r2SCAN+rVV10 predicts that the reaction Hf(NMe2)4 → HfC8H24N4(H)* (in which the surface's O-H bond parts, with what it took from the surface in brackets; Hf(NMe2)4 = tetrakis(dimethylamido)hafnium) at a full inhibitor layer of trimethoxy(phenyl)silane (bound by SiPh(OMe)3 + H* → SiC8H11O2* + CH4O; 2.5 per nm²) on amorphous HfO₂ with 6.7×10¹⁴ OH/cm² (1.19 nm² supercell) (remark: a surface atom is drawn up, over an unknown barrier; an unconfirmed saddle; one patch of a glass that a learned potential made) has a N–H distance between the reacting atoms in the transition state of 1.27 angstrom and an O–H distance between the reacting atoms in the transition state of 1.28 angstrom.